SnSi7 in P-43m, wavelength: 580, thickness: 600, diameter: 10, bias: 0.5, gap: HSE06, bands: semilocal, shift: 0.28 by a photodiode's simulation (drift-diffusion from r²SCAN+rVV10 and HSE06, with an input set by hand) (remark: with an input set by hand) -> photodetector bandwidth 74.31 GHz, quantum efficiency under 580 nm illumination 52 %, efficiency-bandwidth product 38.36 GHz, photocurrent density at saturation 13641.5 A/cm²
CuNbO3F in P-1 by r²SCAN+U -> density ρ 5.35 g/cm^3, energy above the lowest-energy combination of other phases 40 meV per atom
Na2ZnSiTe4 in I-42m by perturbation theory (r²SCAN) -> clamped-ion permittivity ε∞ used for AMSET transport calculations 7.7
Cs2PdCl6 in Fm-3m by r²SCAN+rVV10 -> a-axis lattice thermal conductivity at 300 K (r2SCAN, phonon BTE) 1.09 W m⁻¹ K⁻¹, κ_lat,b (300 K, BTE, r2SCAN) 1.09 W m⁻¹ K⁻¹, phonon thermal conductivity along the c axis at 300 K from r2SCAN Boltzmann transport calculations 1.09 W m⁻¹ K⁻¹, phonon mean free path at which the normalized cumulative κL reaches 0.5 (BTE with r2SCAN, T = 300 K) 14.8 nm, average LTC at 300 K excluding isotope scattering, from r2SCAN Boltzmann transport calculations 1.09 W m⁻¹ K⁻¹, four-phonon scattering rate of heat-carrying phonons normalized to their total rate at 300 K (Boltzmann equation, r2SCAN functional) 15.2 %